{"formula": "a-SiCN:H with 39 at.% H (modeled as Si36N22C28H54)", "case": "reaction Si-N + NH3 → Si-NH2 + H-N of one molecule with one Si-N bond, single representative site, d(Si–N) = 1.77 Å, attacked Si coordination: 1 N + 3 C, leaving N coordination: 3 Si, ∠Si–N–Si = 113° and 119° to the breaking bond", "xc": "transition-state theory on r2SCAN+rVV10", "remark": "not checked against measurements; the glass is a bond-switching model; rough, as the saddle's unstable mode wasn't resolved; no tunnelling or back reaction", "log₁₀ A (pre-exponential factor A in s⁻¹, with zero-point correction, 900 °C)": 10.2}
{"formula": "gas-phase reaction BiMe2(NCO) → BiMe2 + NCO", "xc": "a collision-limit estimate on ωB97M-V//PBE0-D3(BJ)", "remark": "not checked against measurements", "log10 of an upper bound on the high-pressure rate constant in s⁻¹ at 200 °C": -15.9, "log10 of an upper bound on the high-pressure rate constant in s⁻¹ at 300 °C": -10.0, "log10 of an upper bound on the high-pressure rate constant in s⁻¹ at 400 °C": -5.8}
{"formula": "gas-phase dissociative electron attachment e⁻ + SiCl(NMe2) → Si(NMe2) + Cl⁻", "xc": "CCSD(T)//ωB97X-D3(BJ)", "remark": "not checked against measurements", "thermodynamic threshold energy at 0 K [eV]": 0.95}
{"formula": "intermediate 2 of Si(NH2)3-N(SiH3)2 + H2O (Si–N scission, NH3-assisted, aqueous, silicon nitride cluster model)", "case": "3 further explicit waters, etchant at 1 mol/L, associative path; at this point: adduct", "xc": "B3LYP-D4/C-PCM", "Si-N bond distance (bond to the leaving group) [Å]": 1.777, "Si-O bond length (entering group) [Å]": 1.748, "angle between the newly bound group and the leaving group at the reaction center [degrees]": 99}
{"formula": "alpha-Al2O3", "case": "vacancy–Ga defect pair (VO–GaAl), charge +2, atom: Ga with 5 O at 1.82 to 2.06 Å, part of the defect", "xc": "r2SCAN ΔSCF", "remark": "such values missed their lab check, which had only other elements", "Ga 2p core-level shift with respect to Ga_Al in the 0 charge state [eV]": 1.22, "initial-state Ga 2p binding-energy shift with respect to the Ga_Al defect with charge 0 [eV]": 1.30, "final-state contribution to the Ga 2p core-level shift relative to Ga on the Al site in charge state 0 [eV]": -0.08}
{"formula": "two-atom system of uncharged Br and I in free space", "case": "lowest electronic state found, relative to the separated-atom limit", "xc": "scalar-relativistic PBE0", "remark": "not checked against measurements", "interaction energy ΔE_int at 2.2 Å [eV]": -1.487, "interaction energy ΔE_int at 2.4 Å [eV]": -2.168}
{"formula": "loss of one H atom from adsorbed CH2C(O)CHC(C)O to the Mo(321) surface, leaving CH2C(O)CC(C)O* and H*", "xc": "RPBE//rev-vdW-DF2", "remark": "not checked against measurements", "surface reaction energy ΔE, each adsorbate in its own cell [eV]": 0.12}
{"formula": "the aqueous cleavage of the Sc-N bond of Sc(OH)2(H2O)-NHSc(OH)2(H2O) (a cluster model of ScN) by H2O2 (keeping its O-O bond)", "case": "3 further explicit waters, etchant at 1 mol/L, a path on which the metal first binds the new group", "xc": "ωB97M-V/C-PCM//B3LYP-D4", "remark": "this method missed its lab check; the metal has fewer neighbors than in many solids, so may react far more easily than its film; the metal may hold too few waters; ωB97M-V's barriers on metals are below measured ones; forms with a further bridge, which can be much lower, were left out", "ΔG‡ at 25 °C (maximum rise in G from the reactants or any prior minimum) [kJ mol⁻¹]": 66.9, "log10(k_Eyring/s⁻¹) per bond at 25 °C with 1 mol/L etchant": 1.1}
{"formula": "H/Si(110) (H-capped everywhere but the reacting site)", "case": "band of the rock of AsH2 bonded to Si (mixed with the bend of SiH bonded to three Si; one mode per cell) at the reacting site after the step AsH3(g) → AsH2* + H* (at two bonded surface atoms (bare Si and bare Si)), cell area 1.3 nm²", "xc": "r2SCAN+rVV10", "remark": "the product may have lower forms", "wave number (harmonic) [cm-1]": 625, "harmonic frequency with H replaced by D [cm-1]": 469}
{"formula": "a-In–Ga–Zn–O with cation ratio In:Ga:Zn = 2:2:1", "case": "O atom (bonded to 1 In, 1 Ga and 2 Zn at 1.91 to 2.15 Å), defect-free, melt-quenched sample 8", "xc": "LAK on r2SCAN geometries", "remark": "such values missed their lab check; a learned potential made the glass", "oxygen-17 quadrupolar coupling C_Q [MHz]": -3.43}
{"formula": "gas-phase reaction GaMe2(acac) → GaMe(acac) + Me", "case": "acac: acetylacetonato", "xc": "PBE0-D3(BJ)", "Ga-C internuclear distance to the outgoing ligand in the undissociated reactant [Å]": 1.952, "total Wiberg-Mayer bond index to the leaving ligand": 0.86, "relaxed force constant of the dissociating bond [N/m]": 239, "q_Bader(LG), reactant (LG = leaving group) [e]": -0.43, "unrelaxed electronic dissociation energy [kJ mol⁻¹]": 371}
{"formula": "polar orthorhombic (Pca21) ZrO2 with Al on 6.25% of the cation sites, Ce on 3.12% of the cation sites and compensating vacancies on 1.56% of the O sites", "case": "stress-free, one quasi-random Zr29Al2CeO63 cell, single domain, axis 1 the long one and 3 along the polarization as counted from fluorite", "xc": "HSE06", "remark": "not checked against measurements", "stiffness coefficient C44 [GPa]": 79, "stiffness coefficient C55 [GPa]": 55, "stiffness coefficient C66 [GPa]": 96}
{"formula": "Al(N(CH3)2)2(N,N'-dimethylacetamidinate) adsorbed on IrAl(110) with mixed Al–Ir termination", "case": "Me-amd: N,N'-dimethylacetamidinate", "xc": "rev-vdW-DF2", "change in zero-point energy upon adsorption [eV]": 0.12, "net atoms-in-molecules (AIM) charge of the adsorbate [e]": -0.31, "adsorption-induced work function change at a coverage of one adsorbate per 1.79 nm² [eV]": -1.41, "ω_max of the adsorbate (harmonic) [cm-1]": 3067}
{"formula": "MgO", "sg": "Fm-3m", "case": "vacancy of O, charge +1, spin 1/2, about Oh symmetry, nucleus: O with 6 Mg at 2.08 to 2.14 Å, 2.08 Å from the atom with the most spin, mean of 12 alike", "xc": "PBEsol on HSE06 geometries", "¹⁷O Fermi contact term [MHz]": -14.0, "electron–nuclear dipolar coupling constant T for ¹⁷O (A∥ = A_iso + 2T) [MHz]": -2.78, "¹⁷O NQCC [MHz]": -0.57, "Voronoi atomic spin population ρ [electrons]": 0.019}
{"formula": "rhombohedral LaAlO3", "case": "Sr–Si defect pair (SrLa–SiAl), charge 0, C1 symmetry, atom: the defect's Si, with 6 O as neighbours", "xc": "r2SCAN", "on-site force constant along the stiffest axis (all other atoms fixed) [eV/Å²]": 24.7, "intermediate principal value of the onsite force-constant tensor Φ_ii (all other atoms clamped) [eV/Å²]": 24.2, "on-site force constant along the softest direction (all other atoms fixed) [eV/Å²]": 23.5}
{"formula": "2H-MoS2", "sg": "P63/mmc, No. 194", "case": "Cr interstitial (Cr_i), under the most favourable growth conditions for the dopant, Δμ_Cr = -0.43 eV relative to the elemental phase", "xc": "r2SCAN+rVV10 with HSE06 band edges", "remark": "a lower state may be missing; not converged with the cell's size; the defect may not keep this charge in a larger cell; not checked against measurements", "defect formation energy at the valence band maximum (q = +3) [eV]": 0.79}
{"formula": "amorphous HfO2 on amorphous SiO2", "case": "Si atom (bonded to 4 O at 1.57 to 1.74 Å; 2.2 Å from the defect's centre; 1.6 Å into the amorphous SiO2 from the interface) at an O vacancy (charge +2; 3.1 Å into the amorphous SiO2 from the interface) in a stack", "xc": "PBEsol ΔSCF on HSE06 geometries", "remark": "atoms' shifts narrowly missed their lab check; one small model of the interface; includes a wider rearrangement of the stack; the frozen core made Si's shifts 12% too large in test molecules; not converged with the cell's size", "Si 2p binding energy shift with respect to the same atom without the defect [eV]": 0.26, "Si 2p binding-energy shift excluding final-state screening, vs. the same atom with no defect [eV]": 0.28}
{"formula": "Ge", "case": "Cr on a lattice site (CrGe), lowest-energy configuration for each charge state", "xc": "r2SCAN", "remark": "one charge would lose its carrier to a band", "(-1/-2) defect level above the top of the valence band [eV]": 0.68, "pressure coefficient of the (-1/-2) transition level relative to the valence band maximum [meV/GPa]": 27, "d(E_C − E_T)/dp, -1/-2 level [meV/GPa]": 20, "experimental value": "Ge (Fd-3m): defect level above the valence band = 0.07 eV (for Cr, double acceptor, first ionization)"}
{"formula": "Al2O3 on InP(001) with In termination", "case": "O atom (bonded to 1 Al at 1.77 Å and 2 In at 2.07 to 2.10 Å; 0.3 Å into the InP from the interface) in a stack", "xc": "PBEsol ΔSCF on HSE06 geometries", "remark": "atoms' shifts narrowly missed their lab check; one small model of the interface; includes this model's interface dipole", "O 1s core-electron binding energy shift (ΔCEBE), with the a-Al2O3 interior average set to zero [eV]": -1.22, "O 1s XPS shift (initial-state part, referenced to the average peak position inside the amorphous Al2O3 film) [eV]": -0.13, "core-hole screening contribution to the O 1s shift with respect to the average line in the interior of the amorphous Al2O3 [eV]": -1.09}
{"formula": "c-BN", "case": "H–C defect pair (H_i–C_N), lowest-energy configuration for each charge state", "xc": "HSE06", "remark": "not checked against measurements", "lowest principal value of the force dipole tensor at defect charge q = 0 (positive when it dilates the crystal) [eV]": 7.4, "P_2 (q = 0), elastic dipole tensor eigenvalue with P_1 ≤ P_2 ≤ P_3 (positive for expansion) [eV]": 8.6, "maximum eigenvalue of the elastic dipole tensor P_ij for q = 0 (positive = expansive) [eV]": 12.8}
{"formula": "Te impurity at the Σ5 (210)[001] symmetric tilt grain boundary in face-centered cubic Cu", "case": "one impurity atom per 0.86 nm²", "xc": "PBEsol", "remark": "only its sign in r2SCAN was checked against measurements", "change in ideal work of separation per segregant atom, Rice-Wang thermodynamic model, segregant at its most favourable site on either fracture surface (negative if embrittling) [eV]": -2.13}
{"formula": "hydroxylated m-ZrO2(-111), bridging OH coverage 4.5 nm⁻²", "case": "reaction [C4H8O]H* + HfCl4 → [C4H8O]HfCl3* + HCl at a full inhibitor layer of butanal (bound by butanal + H* → C4H9O*; 3.0 per nm²), less one molecule per cell,, in-plane cell area 1.33 nm², pressure of the gas 10 Pa", "xc": "transition-state theory on r2SCAN+rVV10", "remark": "not checked against measurements; an unconfirmed saddle; with estimated vibrations", "lg(r_net / s⁻¹) per site, competing pathways excluded, T = 150 °C": -15.5, "lg(r_net / s⁻¹) per site, competing pathways excluded, T = 250 °C": -10.1, "lg(r_net / s⁻¹) per site, competing pathways excluded, T = 350 °C": -6.3}
{"formula": "Sc/Mo co-substituted anatase TiO2 with 2 Sc and 1 Mo on the Ti sublattice per 16 f.u.", "case": "lowest-energy config. found, stress = 0, SG P-4m2, ideal anatase axes, a ≤ b", "xc": "LDA", "remark": "the same calculation in PBEsol on the r2SCAN+rVV10 structure missed its lab check", "ε_∞ along a": 6.57, "ε_∞ along b": 6.57, "c-axis electronic dielectric constant": 5.99}
{"formula": "first transition state in the aqueous oxidation of the Ge-Si bond of GeH2(OH)-SiH3 (a cluster model of SiGe) by peracetic acid", "case": "3 further explicit waters, etchant at 1 mol/L, multistep oxidation; at this point: Si-O forms", "xc": "ωB97M-V/SMD//B3LYP-D4", "Wiberg bond index of the Ge–Si bond to the leaving group": 0.96, "partial charge on the central Ge from IAO population analysis [e]": 0.63, "IAO charge on the leaving Si [e]": 0.48}
{"formula": "α-quartz SiO2", "sg": "P3221", "case": "interstitial O next to interstitial O, charge 0, spin 1, about C1 symmetry, nucleus: O with 1 O at 1.20 Å, part of the defect, 1.2 Å from the atom with the most spin", "xc": "r2SCAN on HSE06 geometries", "¹⁷O NQCC [MHz]": -9.02, "Voronoi atomic spin population ρ [electrons]": 0.921}
{"formula": "monoclinic (P21/c) ZrO2 with La on 3.12% and Al on 3.12% of cation sites and compensating vacancies on 1.56% of O sites", "case": "unstressed, disorder represented by a single Zr30LaAlO63 quasirandom cell", "xc": "r2SCAN+rVV10", "effective coordination of La atoms": 5.9, "average bond distance of La to its bonded neighbors [Å]": 2.368, "effective coordination of Zr atoms": 6.6, "average bond distance of Zr to its bonded neighbors [Å]": 2.137, "effective coordination of Al atoms": 5.5, "average bond distance of Al to its bonded neighbors [Å]": 1.963}
{"formula": "SiF4 + Al(C2H5)3 → SiF3CH2CH3 + Al(C2H5)2F TS (ligand exchange, gas phase)", "case": "via the spin-singlet route", "xc": "ωB97X-D3(BJ)", "unsigned imaginary frequency ν_i [cm-1]": 116, "Σq_Hirshfeld (atoms of reactant 1) [e]": -0.04}
{"formula": "homogeneous gas reaction in which MoOCl4 and Al(CH3)3 swap ligands to yield MoO(CH3)Cl3 and Al(CH3)2Cl", "xc": "PW6B95-D3(BJ)//ωB97X-D3(BJ)", "remark": "not checked against measurements", "TS enthalpy at 298 K relative to separated reactants (singlet pathway, step 2 of 2) [kJ mol⁻¹]": -45.5}
{"formula": "interstitial H2 molecule in InGaZnO4 (amorphous, 3 K/ps cooling)", "xc": "HSE06", "remark": "a learned potential made the glass; not checked against measurements", "site-to-site standard deviation of the lowest barrier for splitting H2 into one metal-bonded hydrogen and a hydroxyl group in a single hop (sites beside voids, charge 0) [eV]": 0.25, "σ of the lowest single-hop migration energy E_m of H2 over void-adjacent sites (q = 0) [eV]": 0.38}
{"formula": "bare RuAl(110) surface", "case": "I atom (bonded to Si, and to 2 Ru and Al of the surface; one of 2 alike) of intact adsorbed SiI4, at a coverage of 1.00/nm²", "xc": "PBEsol ΔSCF on r2SCAN+rVV10 geometries", "remark": "not checked against measurements; at best metastable, as a reacted form is lower", "ΔE_B(I 3d5/2) relative to Si-bonded I in SiI4 gas with the surface's pre-adsorption work function added [eV]": -1.81}
{"formula": "gas-phase ion-pair formation e⁻ + Ni(CO)(PMe3) → Ni(CO)⁻ + PMe3⁺ + e⁻", "xc": "ωB97M-V//ωB97X-D3(BJ)", "remark": "not checked against measurements", "thermodynamic threshold energy at 0 K [eV]": 9.22}
{"formula": "gaseous Al(NCO)⁻", "case": "doublet, anion of: (isocyanato)aluminium", "xc": "ωB97X-D3(BJ)", "remark": "more diffuse functions might bind the anion more", "net Hirshfeld charge on the Al atom [e]": -0.44, "Hirshfeld charge on the isocyanato ligand [e]": -0.56, "net Hirshfeld spin population at the Al site": 0.89, "Hirshfeld spin population on the isocyanato ligand": 0.11}